formula	case	functional	remark	only stable charge state within the gap of amorphous InGaZnO4 [e]
V_O with 2 added H near the a-SiO2/a-InGaZnO4 interface	depth in a-InGaZnO4 = 1.3 Å, relative to interface 1	r2SCAN meta-GGA	one site in one model; shallow levels aren't counted; the passivant doesn't stay bonded at the defect; includes a wider rearrangement of the stack	4